According to B3LYP-D4/C-PCM, the first TS in the Si-O bond-breaking reaction of OH⁻(aq) with the SiO2 model cluster Si(OH)F2-OSiH3 (4 further explicit waters, etchant at 1 mol/L, associative path; at this point: Si-O forms and H transfer) has a Si–O distance to the leaving group of 1.661 Å, a magnitude of the imaginary frequency ν‡ of 758 1/cm, a r(Si–O, forming) of 1.985 Å and an angle of the bond being formed to the leaving-group bond of 84 degrees.

At the B3LYP-D4/C-PCM level, the second transition state in the aqueous cleavage of the Si-O bond of SiF-O at a corner of the cube Si8O12, whose other corners bear H (a cluster model of SiO2) by acid hydrolysis with H3O⁺ (3 further explicit waters, etchant at 1 mol/L, associative path; at this point: Si-O breaks and 2 H transfers) shows a Si–O distance to the leaving group of 2.008 Å and a magnitude of the imaginary frequency ν‡ of 529 1/cm.